| compound | space group | case | functional | remark | VBM depth below vacuum [eV] |
|---|---|---|---|---|---|
| Ca2P2S6 | P21/c | (011) surface, ending in CaS over 4 S, from the bulk band edges | HSE06 | - | 6.51 |
| YCuOTe | P4/nmm | (101) surface, Te-terminated, with CuO beneath, from the bulk band edges | HSE06 | - | 5.22 |
| Sr2BiIrO6 | R-3 | (11-20) surface, O-terminated, with O and O beneath, from the bulk band edges | r2SCAN | - | 4.51 |
| SrCu(SeO3)2 | C2/c | (201) surface, terminated by a half-occupied layer of Sr, with SeO beneath, from the bulk band edges | HSE06 | - | 6.86 |
| YWN3 | P21/m | (10-1) surface, N-terminated, with Y beneath, from the bulk band edges | r2SCAN | - | 4.85 |
| Ba3Sc4O9 | R-3 | (02-27) surface, terminated by Ba (out of Ba3Sc4O7), with O, Ba2Sc4O7 (out of Ba3Sc4O7) and O beneath, from the bulk band edges | HSE06 | - | 4.37 |
| CuAu-ordered Ga0.5Al0.5As | - | (100) surface, AlAs-terminated, with GaAs beneath, from the bulk band edges | HSE06 | - | 5.50 |
| Ba2YMoO6 | P-1 | (001) surface, ending in O over 2 Ba, from the bulk band edges | r2SCAN+U | - | 2.43 |
| LaSe2 | P21/c | (100) surface, Se-terminated, with La beneath, from the bulk band edges | HSE06 | - | 5.43 |
| Sb3AsSe6 | P21/m | (10-2) surface, Se-terminated, with Se and SbAsSe3 beneath, from the bulk band edges | r2SCAN+rVV10 | - | 4.91 |
| Rb3H6TeO6Cl3 | R-3c | (11-20) surface, Cl-terminated, with 2 Rb beneath, from the bulk band edges | r2SCAN | - | 6.44 |
| GaGeO3 | P-31m | (10-10) surface, GaO2-terminated, with Ge2O2 beneath, from the bulk band edges | HSE06 | - | 7.51 |
| ordered AgIn0.5Ga0.5Te2 | I-42m | (001) surface, terminated by a half-occupied layer of Ag, with 2 Te beneath, from the bulk band edges | HSE06 | - | 4.94 |
| Hf2N2S | P-3m1 | (01-11) surface, ending in N over Hf, from the bulk band edges | r2SCAN | - | 5.24 |
| PtSi3P2 | P1 | (20-3) surface, PtSi2P-terminated, with SiP beneath, from the bulk band edges | r2SCAN | - | 5.18 |
| BaW2O6 | C2/m | (021) surface, terminated by 2 O, with W beneath, from the bulk band edges | r2SCAN+U | - | 4.89 |
| As2SO6 | P21212 | (001) surface, terminated by 2 O, with As2S beneath, from the bulk band edges | r2SCAN+rVV10 | - | 7.34 |
| Pb3ZrTi2O9 | Pmm2 | (010) surface, PbO-terminated, with TiO2, PbO and TiO2 beneath, from the bulk band edges | HSE06 | - | 5.21 |
| Ag2HgSnSeS3 | Cm | (110) surface, terminated by a half-occupied layer of Hg, with Se beneath, from the bulk band edges | r2SCAN+rVV10 | - | 5.50 |
| Cu2FeSnSe4 | I-42m | (110) surface, ending in FeSnSe2 over Se, from the bulk band edges | HSE06 | - | 5.77 |
| K2SrNb6Cl18 | R-3 | (0001) surface, ending in half a plane of Sr over KCl3, from the bulk band edges | HSE06 | - | 5.24 |
| ordered Ba0.5Sr0.5Te0.5Se0.5 | R3m | (10-11) surface, terminated by a half-occupied layer of Ba, with Se beneath, from the bulk band edges | r2SCAN+rVV10 | - | 3.54 |
| Dy2CdS4 | Fd-3m | (100) surface, ending in half a plane of Cd over Dy2S4, from the bulk band edges | HSE06 | 4f levels left out | 6.41 |
| Ba3AgBiO6 | R-3c | (11-20) surface, Ba2O2-terminated, with Ba beneath, from the bulk band edges | HSE06 | - | 4.28 |
| KC6HO4Cl2·2H2O | P21/c | (100) surface, ending in half a plane of H over O, from the bulk band edges | r2SCAN+rVV10 | - | 5.96 |
| CsTbS2 | R-3m | (10-14) surface, ending in S over CsTb, from the bulk band edges | HSE06 | 4f levels left out | 4.99 |
| BaZn2V2O8 | P-3 | (10-11) surface, ending in O over Zn, from the bulk band edges | HSE06 | - | 7.84 |
| La2MgTe4 | I-42d | (101) surface, terminated by a half-occupied layer of La, with Te beneath, from the bulk band edges | HSE06 | - | 4.59 |
| Ba2ErCl7 | P21/c | (001) surface, ending in Cl over Ba, Cl and Cl, from the bulk band edges | HSE06 | 4f levels left out | 7.51 |
| CuScSnSeS2 | Cmcm | (010) surface, Sn-terminated, with 2 S beneath, from the bulk band edges | r2SCAN | - | 4.55 |
| Cr(SO4)F | C2/c | (10-1) surface, ending in O over CrSO2F, from the bulk band edges | HSE06 | - | 9.28 |
| ZnFe2(SeO3)4 | Pc | (010) surface, terminated by 2 O, with Se beneath, from the bulk band edges | HSE06 | - | 8.17 |